Formula	System	Theory	Remark	Ta Bader charge (ground state) [e]	Q_Bader of Ta (final state, incl. core-hole charge) [e]
adsorbate-free cubic-phase TaN(100) with structural distortion	surface Ta atom (bonded to 5 N, and to Cl of the adsorbate; 0.6 Å below the adsorbate-free surface's top heavy atom) beside the adsorbed product of the step MoO2Cl2 → MoO2Cl* + Cl*, θ = 0.65 nm⁻²	r2SCAN on r2SCAN+rVV10 geometries	the thin slab distorts; the surface is metastable, as it has a lower form; the program warned about the relaxation's electronic state; the product may have lower forms	2.10	1.58